| crystal | case | functional | remark | orders of magnitude by which uptake on Ru(0001) is faster than on HfO2 at 150 °C | orders of magnitude by which uptake on Ru(0001) is faster than on HfO2 at 250 °C | orders of magnitude by which uptake on Ru(0001) is faster than on HfO2 at 350 °C |
|---|---|---|---|---|---|---|
| clean (0001) surface of ruthenium in comparison with amorphous HfO2 bearing 6.7 OH per square nanometer | initial uptake of HfI4 after the inhibitor butanal (100 Pa; a layer with a one-molecule gap in each cell wherever it stays), precursor pressure at the surface 10 Pa | transition-state theory on rev-vdW-DF2//r2SCAN+rVV10 (no better than guessing on published processes) | this method missed its lab check on sticking probabilities; first steps on ideal surfaces, not a film's selectivity; one patch of a glass that a learned potential made; this approach missed its lab check on selectivity; uptake on HfO2 is rough; uptake on Ru(0001) may be too high | 0.0 | 0.0 | 0.0 |